At the SG4 level, LiSr2CuO4 [P4/mmm] shows a volume per atom of 13.0 Å³ per atom.

According to r2SCAN meta-GGA, orthorhombic ordered MgS<sub>0.2</sub>Se<sub>0.8</sub> [#71] (+3.6% uniaxial strain along [010]) has a volume per atom of 20.2 Å³ per atom.